Calculated properties

RhPd5In2 [Pbam] was studied in DFT (r2SCAN), where its average interband ε₂ between 800 and 2500 nm equals 39.